Calculations on Li8Ge (space group I4/mmm) with PET-OMAD-S (machine-learned potential) (remark: without LO-TO splitting) yield a highest zone-center phonon of 386 cm-1.
With GGA-PBEsol, we obtain for Ti4CdAg (space group Pmmn) a density of states within about 0.4 eV of the Fermi level of 0.843 states/eV per atom, a shear modulus (Hill average) of 41.52 GPa, a Young's modulus (Hill average) of 110.9 GPa, a Poisson's ratio (Hill average) of 0.335, a longitudinal speed of sound in a polycrystal of 5.008 km/s and a transverse speed of sound in a polycrystal of 2.495 km/s.
With HSE06+D3(BJ), we obtain for C10H4N2S2 (space group P-1) (at 4 GPa) an electron effective mass of 1.60 m_e.
Calculations on FeZnPb2O6 (space group R3) (under uniaxial strain of +3% in the [0001] direction, other dimensions fixed) with SOGGA yield a magnetic moment of 0.41 μB/atom.
With rev-vdW-DF2, we obtain for CuSiO3 (copper(II) metasilicate) (space group Pmma) (biaxial ε_∥ = -2.4%, (001) plane) (remark: not the ground state; doubtful: the gap is so narrow that the bands may be inverted) an electron effective mass of 2.01 m_e.
With HSE06, we obtain for RbAlP (space group C2/m) ([010] axis strained uniaxially by +1.6%) a volume of 26.2 Å³/atom.
With LAK, we obtain for SrScSb (space group I4/mmm) a computed band gap of 0.00 eV.
Calculations on Fe2Pd3Ni3 (space group Pm) (+1.5% biaxial strain in the (001) plane) with LDA (VWN) yield a magnetic moment of 1.04 μB/atom.